Simulation summary

1. amorphous 1:2:1 indium-gallium-zinc oxide, O atom (bonded to 1 In and 2 Ga; 3.18 Å from the defect) at an O vacancy holding two H (charge 0; as two H on metals; the missing O was bonded to 1 In, 1 Ga and 1 Zn; nearest metals Zn at 1.8 Å, Ga at 2.1 Å, In at 2.6 Å, Ga at 3.1 Å and Ga at 3.2 Å): r2SCAN (remark: such values missed their lab check; a learned potential made the glass) NQCC C_Q for ¹⁷O 5.21 MHz, quadrupole asymmetry parameter η 0.61
2. non-crystalline Ga-Zn oxide of metal composition Ga:Zn = 2:1, O atom (bonded to 2 Ga and 1 Zn; 3.67 Å from the defect) at an O vacancy with two H 3.4 and 5.8 Å away (charge +2; as one H on metal and a hydroxyl; the missing O was bonded to 2 Ga and 1 Zn; the metals nearest to the vacant site are Ga at 1.7 Å, Ga at 2.0 Å, Zn at 2.2 Å, Ga at 3.3 Å and Zn at 3.4 Å): LAK on r2SCAN geometries (remark: such values missed their lab check; a learned potential made the glass; includes a lasting rearrangement of the glass) NQCC C_Q for ¹⁷O 5.11 MHz
3. amorphous 5:1:6 indium-gallium-zinc oxide, O atom (bonded to 2 In and 1 Ga; 2.95 Å from the defect) at an O vacancy with one H 2.7 Å away (charge -1; as H on metal; the missing O was bonded to 2 In and 2 Zn; the metals nearest to the vacant site are In at 1.7 Å, Zn at 1.9 Å, In at 2.0 Å, Zn at 2.7 Å and Ga at 3.6 Å): HSE06 on r2SCAN geometries (remark: such values missed their lab check; a learned potential made the glass; it may ionize in a larger cell; metals trap two of the electrons, and in HSE06 such forms are almost never as stable as charge +1) NQCC C_Q for ¹⁷O 5.34 MHz
4. amorphous In-Ga-Zn oxide (In:Ga:Zn = 1:4:1), O atom (bonded to 2 Ga and 1 Zn; 3.94 Å from the defect) at an O vacancy (charge +2; the missing O was bonded to 2 Ga and 1 Zn; nearest metals Ga at 2.2 Å, Zn at 2.5 Å, Ga at 2.9 Å, Ga at 3.0 Å and Ga at 3.2 Å): HSE06 on r2SCAN geometries (remark: such values missed their lab check; a learned potential made the glass; includes a lasting rearrangement of the glass) NQCC C_Q for ¹⁷O 4.31 MHz
5. non-crystalline Ga-Zn oxide of metal composition Ga:Zn = 1:5, O atom (bonded to 1 Ga and 2 Zn at 1.82 to 1.95 Å), sample 5, generated by quenching, no defect introduced: LAK on r2SCAN geometries (remark: such values missed their lab check; a learned potential made the glass) NQCC C_Q for ¹⁷O 3.88 MHz
6. amorphous In-Ga-Zn oxide (In:Ga:Zn = 1:3:6), O atom (bonded to 2 Ga and 1 Zn; 3.81 Å from the defect) at interstitial H (charge +1; as a hydroxyl; nearest metals Ga at 2.4 Å, Zn at 2.6 Å, Zn at 2.6 Å, Ga at 2.8 Å and Zn at 3.1 Å): LAK on r2SCAN geometries (remark: such values missed their lab check; a learned potential made the glass) NQCC C_Q for ¹⁷O 3.98 MHz
7. non-crystalline In-Ga oxide of metal composition In:Ga = 1:2, O atom (bonded to 1 In and 2 Ga; 3.82 Å from the defect) at interstitial H (charge -1; as a hydroxyl; nearest metals Ga at 2.5 Å, In at 2.7 Å, Ga at 2.8 Å, Ga at 3.0 Å and In at 3.1 Å): HSE06 on r2SCAN geometries (remark: such values missed their lab check; a learned potential made the glass; metals trap two of the electrons, and in HSE06 such forms are almost never as stable as charge +1) NQCC C_Q for ¹⁷O 5.45 MHz
8. amorphous In-Ga oxide (In:Ga = 1:5), O atom (bonded to 1 In and 2 Ga at 1.84 to 2.10 Å), defect-free, quenched sample 6: LAK on r2SCAN geometries (remark: such values missed their lab check; a learned potential made the glass) NQCC C_Q for ¹⁷O 4.73 MHz
9. non-crystalline In-Ga oxide of metal composition In:Ga = 2:1, O atom (bonded to 4 In at 2.16 to 2.21 Å), sample 8, generated by quenching, no defect introduced: LAK on r2SCAN geometries (remark: such values missed their lab check; a learned potential made the glass) NQCC C_Q for ¹⁷O -1.92 MHz
10. non-crystalline In-Zn oxide of metal composition In:Zn = 2:1, O atom (bonded to 2 In and 2 Zn; 3.91 Å from the defect) at interstitial H (charge -1; as H on metal; nearest metals In at 1.8 Å, Zn at 2.2 Å, Zn at 2.5 Å, In at 2.7 Å and In at 3.0 Å): r2SCAN (remark: such values missed their lab check; a learned potential made the glass; usually not the lowest form at this charge; includes a lasting rearrangement of the glass; the sign means little, as η is near 1) NQCC C_Q for ¹⁷O -1.12 MHz, quadrupole asymmetry parameter η 0.92
11. amorphous 3:2:1 indium-gallium-zinc oxide, O atom (bonded to 2 In, 1 Ga and 1 Zn; to 2 In and 1 Ga without the defect; 2.51 Å from the defect) at interstitial H (charge -1; as H on metal; nearest metals In at 1.9 Å, In at 1.9 Å, Zn at 2.3 Å, In at 2.7 Å and Ga at 3.3 Å): HSE06 on r2SCAN geometries (remark: such values missed their lab check; a learned potential made the glass; usually not the lowest form at this charge) NQCC C_Q for ¹⁷O -1.72 MHz
12. a-Ga2O3, O atom (bonded to 3 Ga at 1.83 to 1.92 Å) (the lower in coupling of 2 such), sample 5, generated by quenching, no defect introduced: LAK on r2SCAN geometries (remark: such values missed their lab check; a learned potential made the glass) NQCC C_Q for ¹⁷O 5.85 MHz
13. non-crystalline Ga-Zn oxide of metal composition Ga:Zn = 1:1, O atom (bonded to 2 Ga and 1 Zn; 2.78 Å from the defect) at an O vacancy holding one H (charge +1; as H on metal; the missing O was bonded to 2 Ga and 1 Zn; nearest metals Zn at 1.9 Å, Ga at 2.0 Å, Ga at 3.1 Å, Zn at 3.3 Å and Zn at 3.5 Å): LAK on r2SCAN geometries (remark: such values missed their lab check; a learned potential made the glass) NQCC C_Q for ¹⁷O 5.32 MHz
14. amorphous 2:1:3 indium-gallium-zinc oxide, O atom (bonded to 1 In, 1 Ga and 2 Zn; 2.76 Å from the defect) at an O vacancy holding one H (charge -1; as H on metal; the missing O was bonded to 2 In and 1 Ga; nearest metals Ga at 2.0 Å, In at 2.4 Å, In at 2.4 Å, Zn at 3.1 Å and Ga at 3.1 Å): HSE06 on r2SCAN geometries (remark: such values missed their lab check; a learned potential made the glass; it may ionize in a larger cell; metals trap two of the electrons, and in HSE06 such forms are almost never as stable as charge +1; includes a lasting rearrangement of the glass; the sign means little, as η is near 1) NQCC C_Q for ¹⁷O -4.15 MHz
15. amorphous 3:1:1 indium-gallium-zinc oxide, O atom (bonded to 3 In; 3.08 Å from the defect) at interstitial H (charge -1; as a hydroxyl; nearest metals Ga at 2.5 Å, In at 2.6 Å, In at 2.6 Å, Ga at 2.6 Å and In at 3.1 Å): LAK on r2SCAN geometries (remark: such values missed their lab check; a learned potential made the glass; metals trap two of the electrons, and in HSE06 such forms are almost never as stable as charge +1) NQCC C_Q for ¹⁷O 4.02 MHz
16. amorphous 2:3:1 indium-gallium-zinc oxide, O atom (bonded to 1 In and 2 Ga at 1.83 to 2.40 Å), sample 4, generated by quenching, no defect introduced: r2SCAN with semicore states (remark: such values missed their lab check; a learned potential made the glass) NQCC C_Q for ¹⁷O 4.20 MHz
17. amorphous In-Zn oxide (In:Zn = 1:5), O atom (bonded to 1 In and 3 Zn; 3.17 Å from the defect) at interstitial H (charge +1; as a hydroxyl; nearest metals Zn at 2.3 Å, Zn at 2.4 Å, Zn at 2.8 Å, Zn at 2.8 Å and Zn at 2.8 Å): r2SCAN (remark: such values missed their lab check; a learned potential made the glass) NQCC C_Q for ¹⁷O -1.56 MHz, quadrupole asymmetry parameter η 0.24
18. non-crystalline In-Zn oxide of metal composition In:Zn = 5:1, O atom (bonded to 2 In and 2 Zn; to 3 In and 1 Zn without the defect; 3.65 Å from the defect) at interstitial H (charge -1; as a hydroxyl; nearest metals In at 2.6 Å, In at 2.7 Å, In at 2.7 Å, In at 3.0 Å and In at 3.1 Å): HSE06 on r2SCAN geometries (remark: such values missed their lab check; a learned potential made the glass; it may ionize in a larger cell; metals trap two of the electrons, and in HSE06 such forms are almost never as stable as charge +1; includes a lasting rearrangement of the glass) NQCC C_Q for ¹⁷O 2.06 MHz
19. amorphous 5:1:3 indium-gallium-zinc oxide, O atom (bonded to 2 In and 1 Zn at 1.98 to 2.05 Å), sample 5, generated by quenching, no defect introduced: r2SCAN with semicore states (remark: such values missed their lab check; a learned potential made the glass) NQCC C_Q for ¹⁷O 5.38 MHz
20. amorphous Ga-Zn oxide (Ga:Zn = 1:2), O atom (bonded to 1 Ga and 3 Zn; 3.97 Å from the defect) at an O vacancy holding one H (charge +1; as H on metal; the missing O was bonded to 1 Ga and 3 Zn; nearest metals Ga at 1.7 Å, Zn at 2.2 Å, Zn at 2.3 Å, Zn at 2.6 Å and Zn at 3.4 Å): HSE06 on r2SCAN geometries (remark: such values missed their lab check; a learned potential made the glass) NQCC C_Q for ¹⁷O 2.91 MHz
21. non-crystalline In-Zn oxide of metal composition In:Zn = 1:2, O atom (bonded to 3 In and 1 Zn; 3.04 Å from the defect) at an O vacancy holding one H (charge -1; as H on metal; the missing O was bonded to 2 In and 2 Zn; nearest metals Zn at 1.9 Å, In at 2.1 Å, Zn at 2.4 Å, In at 2.5 Å and Zn at 2.9 Å): HSE06 on r2SCAN geometries (remark: such values missed their lab check; a learned potential made the glass; it may ionize in a larger cell; metals trap two of the electrons, and in HSE06 such forms are almost never as stable as charge +1; includes a lasting rearrangement of the glass) NQCC C_Q for ¹⁷O -3.61 MHz
22. non-crystalline Ga-Zn oxide of metal composition Ga:Zn = 5:1, O atom (bonded to 2 Ga and 1 Zn; 3.51 Å from the defect) at interstitial H (charge -1; as a hydroxyl; nearest metals Ga at 2.3 Å, Ga at 2.6 Å, Ga at 2.7 Å, Zn at 3.0 Å and Ga at 3.2 Å): LAK on r2SCAN geometries (remark: such values missed their lab check; a learned potential made the glass; metals trap two of the electrons; includes a lasting rearrangement of the glass) NQCC C_Q for ¹⁷O 3.98 MHz
23. amorphous 1:1:4 indium-gallium-zinc oxide, O atom (bonded to 1 In and 3 Zn; to 1 In and 2 Zn without the defect; 3.99 Å from the defect) at interstitial H (charge +1; as a hydroxyl; nearest metals Zn at 2.4 Å, Zn at 2.5 Å, Zn at 2.5 Å, Zn at 2.7 Å and In at 3.2 Å): r2SCAN (remark: such values missed their lab check; a learned potential made the glass) NQCC C_Q for ¹⁷O 1.55 MHz, quadrupole asymmetry parameter η 0.56
24. amorphous 2:1:1 indium-gallium-zinc oxide, O atom (bonded to 4 In; 3.56 Å from the defect) at an O vacancy holding one H (charge -1; as H on metal; the missing O was bonded to 1 In and 2 Ga; nearest metals Ga at 1.9 Å, Ga at 2.0 Å, In at 2.3 Å, In at 3.0 Å and Zn at 3.5 Å): LAK on r2SCAN geometries (remark: such values missed their lab check; a learned potential made the glass; it may ionize in a larger cell; metals trap two of the electrons, and in HSE06 such forms are almost never as stable as charge +1) NQCC C_Q for ¹⁷O 1.28 MHz